Calculated properties

| formula | space group | case | theory | result |
|---|---|---|---|---|
| ScAl(BO3)2 (2-1-16) | #148 | terminated by O over B, O, O, O, ScAl and O | r²SCAN | position of filled surface states above the valence band edge 0.73 eV; mean tensile surface stress (τ11 + τ22)/2 1.1 N/m |
| β-barium hexafluorozirconate (111) | - | terminated by F (out of BaF2) over F, BaF (out of BaF2) and Zr | r²SCAN | position of filled surface states above the valence band edge 0.66 eV; mean tensile surface stress (τ11 + τ22)/2 0.7 N/m |
| CaN2F2 (10-2) | #12 | terminated by NF over Ca | r2SCAN+rVV10 | position of filled surface states above the valence band edge 0.46 eV; depth of empty surface states below the conduction band minimum 0.25 eV; mean tensile surface stress (τ11 + τ22)/2 0.4 N/m |
| BaMn2Si2O7 (110) | #15 | terminated by O over O and O | r2SCAN+U | position of filled surface states above the valence band edge 0.39 eV; mean tensile surface stress (τ11 + τ22)/2 0.3 N/m |
| Sr2V2O7 (strontium pyrovanadate) | #2 | (100) slab, terminated by O over O and O | r²SCAN | position of filled surface states above the valence band edge 0.15 eV; mean tensile surface stress (τ11 + τ22)/2 0.9 N/m |
| Ca3Cr3(PO4)4 (100) | #2 | terminated by Ca over O | r2SCAN+U | position of filled surface states above the valence band edge 0.23 eV; depth of empty surface states below the conduction band minimum 0.19 eV; mean tensile surface stress (τ11 + τ22)/2 0.1 N/m |
| YScGeO5 (110) | #15 | terminated by O over YGeO | r²SCAN | position of filled surface states above the valence band edge 0.12 eV; mean tensile surface stress (τ11 + τ22)/2 1.2 N/m |
| Ba3CaPdO6 (11-20) | #167 | terminated by 2 Ba over 2 O | r²SCAN | position of filled surface states above the valence band edge 0.13 eV; mean tensile surface stress (τ11 + τ22)/2 1.4 N/m |
| ZnMnSi2O6 (110) | #15 | terminated by O over Mn | r2SCAN+U | position of filled surface states above the valence band edge 0.13 eV; mean tensile surface stress (τ11 + τ22)/2 2.1 N/m |
| La6IrO12 (11-20) | #148 | terminated by La over O | r²SCAN | position of filled surface states above the valence band edge 0.23 eV; mean tensile surface stress (τ11 + τ22)/2 1.5 N/m |
| Sr2VN3 (001) | #15 | terminated by N over Sr | r²SCAN | position of filled surface states above the valence band edge 0.14 eV; mean tensile surface stress (τ11 + τ22)/2 1.3 N/m |
| LuBiO4 | C2/c | (021) surface, ending in half a plane of O over half a plane of O and O | r²SCAN | position of filled surface states above the valence band edge 0.43 eV; mean tensile surface stress (τ11 + τ22)/2 1.6 N/m |
| euclase (BeAlSiO4(OH)) | - | (001) slab, terminated by H over a half layer of O, BeO (out of BeSiO2), a half layer of Al, SiO (out of BeSiO2), a half layer of O, O and H | r²SCAN | position of filled surface states above the valence band edge 0.75 eV; depth of empty surface states below the conduction band minimum 1.84 eV; mean tensile surface stress (τ11 + τ22)/2 -0.3 N/m |
| La2MgO4 (103) | #139 | terminated by a half layer of O over O and La | r²SCAN | position of filled surface states above the valence band edge 0.39 eV; mean tensile surface stress (τ11 + τ22)/2 -0.8 N/m |
| CrBr3 | R-3 | (01-15) surface, ending in Br over Br | r2SCAN+U+rVV10 | position of filled surface states above the valence band edge 0.26 eV; depth of empty surface states below the conduction band minimum 0.42 eV; mean tensile surface stress (τ11 + τ22)/2 0.0 N/m |
| SbO(PO4) | #15 | (11-1) slab, terminated by a half layer of Sb over O | r²SCAN | position of filled surface states above the valence band edge 1.48 eV; mean tensile surface stress (τ11 + τ22)/2 -0.2 N/m |